At the r²SCAN level, EuNiAl4Si2 (P4/mmm) shows a principal component of the electric field gradient at the europium site of 5.97 ×10²¹ V/m², an asymmetry parameter of the electric field gradient at Eu of 0.00, a Eu NQCC (absolute value) of 130 MHz, a max. NQR freq. (Eu) of 39.1 MHz, a principal component of the electric field gradient at the nickel site of 0.74 ×10²¹ V/m² and an asymmetry parameter of the electric field gradient at Ni of 0.00.

According to r²SCAN, Sr2RhInN (P4/mmm) has a principal component of the electric field gradient at the indium site of -4.03 ×10²¹ V/m², an asymmetry parameter of the electric field gradient at In of 0.00, an In NQCC (absolute value) of 75.3 MHz, a max. NQR freq. (In) of 12.5 MHz, a principal component of the electric field gradient at the nitrogen site of -3.97 ×10²¹ V/m² and an asymmetry parameter of the electric field gradient at N of 0.00.

At the r²SCAN level, Mg2Ir5BeB2 (P4/mbm) shows a principal component of the electric field gradient at the magnesium site of -0.67 ×10²¹ V/m², an asymmetry parameter of the electric field gradient at Mg of 0.39, a Mg NQCC (absolute value) of 3.24 MHz, a max. NQR freq. (Mg) of 0.947 MHz, a principal component of the electric field gradient at the beryllium site of 0.12 ×10²¹ V/m² and an asymmetry parameter of the electric field gradient at Be of 0.00.

According to r2SCAN+rVV10, Ca5SnSe6 (C2/m) has a principal component of the electric field gradient at the tin site of 0.34 ×10²¹ V/m² and an asymmetry parameter of the electric field gradient at Sn of 0.13.